DFT results

Compound	Symmetry	System	Functional	Remark	Result
Sn4CuCo2	R-3m, #166	-	HSE06	doubtful: it includes the strain energy of another functional's geometry	formation energy from the elements 0.14 eV/atom
Ni2CuIn2	-	(11-20) film, about 8 Å thick (on the ordered crystal's own axes)	PBEsol	-	a 5.056 Å; unit cell dimension b 7.309 Å; mean NN distance 2.482 Å; vertical distance between the top and bottom atoms 6.967 Å
La3HfBi5	P63/mcm	Nb substituting for Hf, 1 in 4	r2SCAN	doubtful	electronic density of states near the Fermi level (within about 0.4 eV) 0.304 states/eV per atom
permanganate of potash	Pnma, #62	(001) surface, 7.4 Å slab	LDA+U	-	E_vac − E_VBM 7.78 eV
ZnIrNb	P-62m, #189	substitutional Ga on the Zn site, 1/9 substitution	PBEsol	-	electronic density of states near the Fermi level (within about 0.4 eV) 0.691 states/eV per atom
tellurium disulfide	C2, #5	-	r²SCAN+D3(BJ)	doubtful: it relaxed to a cell whose proportions differ from the given one's by over 8%	average electron effective mass 0.78 mₑ
Pt9TiHf2	P4/mmm, #123	neutral Ti-on-Hf antisite defect, 24-atom supercell	HSE06	-	electronic density of states near the Fermi level (within about 0.4 eV) 0.246 states/eV per atom
MgZnSiO4	C2/m	neutral Zn-on-Mg antisite (site 1 of 2), 28-atom cell	r²SCAN+D3(BJ)	-	calculated largest spacing between adjacent energy levels near the Fermi level 3.816 eV; calculated gap between the highest occupied and lowest unoccupied levels 3.816 eV
AlScGe	I4/mmm, #139	(001) surface, 13.7 Å slab	WC	doubtful: it includes the strain energy of another functional's geometry	surface energy σ 0.97 J m⁻²
Al3Ga2Sb5	I-4m2, #119	neutral missing Sb atom (next to 4 Ga), 30-atom supercell, referenced to the pure elements	MACE-MPA-0 (machine-learned potential)	-	formation enthalpy 2.42 eV
NaK2I3	Immm, #71	(100) surface, 9.5 Å slab	HSE06	-	calculated lowest direct band-gap energy E_dir 4.298 eV
FeSr2AsO6	I4/m, #87	substitutional Mn on the Fe site, 1/4 substitution	HSE06	not the ground state	calculated largest spacing between adjacent energy levels near the Fermi level 2.090 eV; calculated gap between the highest occupied and lowest unoccupied levels 2.090 eV; total spin moment per cell 19 μ_B; maximum site-projected spin moment 4.144 μ_B
Zn4AuHf	P6/mmm, #191	neutral Zn-on-Hf antisite defect, 36-atom supercell	PBEsol	-	electronic density of states near the Fermi level (within about 0.4 eV) 0.325 states/eV per atom
MoAlGe	Fmm2	-	r²SCAN+rVV10	-	electronic density of states near the Fermi level (within about 0.4 eV) 0.566 states/eV per atom
Ir4YMg	F-43m, #216	-	LDA	-	electronic density of states near the Fermi level (within about 0.4 eV) 0.793 states/eV per atom
TiHf5N5	C2/m, #12	(100) surface, 14.1 Å slab	PET-OMAD-S (machine-learned potential)	-	surface energy σ 2.87 J m⁻²
perovskite zinc metagermanate	Pnma, #62	substitutional Bi on the Ge site, 1/8 substitution	r2SCAN	-	calculated largest spacing between adjacent energy levels near the Fermi level 1.261 eV; calculated gap between the highest occupied and lowest unoccupied levels 0.000 eV
TaZrN3	Pnma, #62	substitutional Hf on the Ta site, 1/8 substitution	HSE06	-	energy of substitution 0.50 eV
AlScLu2O6	C2/m, #12	substitutional Ti on the Sc site, 1/4 substitution	vdW-DF2	doubtful: it includes the strain energy of another functional's geometry	energy of substitution 1.89 eV
Al3PtFeMn	I4/mmm, #139	-	PBEsol+DMFT	-	calculated energy band gap 0.00 eV
orthorhombic calcium titanium trioxide	-	substitutional Bi on the Ti site, 1/8 substitution	PBEsol	doubtful	energy of substitution 8.02 eV
Hf6NS	P-31c	neutral Kr interstitial, 32-atom cell, from the pure elements	PBEsol	-	formation enthalpy 6.09 eV
CoTeBr	Pmmn, #59	freestanding sheet, N = 2 layers	vdW-DF	-	electronic density of states near the Fermi level (within about 0.2 eV) 0.466 states/eV per atom; maximum site-projected spin moment 0.017 μ_B
Sr2BaCd3Pb2Te8	C2/m	-	LDA	doubtful: it includes the strain energy of another functional's geometry	energy relative to the composition-weighted average of SrBa2PbTe4 and SrCd2PbTe4 in their P2/m forms 51.75 meV/atom